1. dissociation of adsorbed NH into adsorbed H and N on Ir(100): rev-vdW-DF2 N-H distance in the transition state (breaking bond) 1.43 Å, magnitude of the transition state's imaginary frequency (rigid slab) 1211 cm-1, net Bader charge on the adsorbate in the transition state -0.60 e, zero-point correction to the forward barrier -0.20 eV
2. reaction Ta(NH2)Cp(CO)2* → TaCp(NH)(CO)2* + H* on N-terminated ε-TaN(10-11): rev-vdW-DF2 N-H distance in the transition state (breaking bond) 1.21 Å, magnitude of the transition state's imaginary frequency (rigid slab) 578 cm-1, net Bader charge on the adsorbate in the transition state -2.36 e, zero-point correction to the forward barrier -0.16 eV